compound & symmetry & method & formation energy per atom [eV per atom] \\
\hline
AsO$_{6}$Ru$_{2}$Sc & C2/m, no. 12 & MACE-MPA-0 (machine-learned potential) & -1.19 \\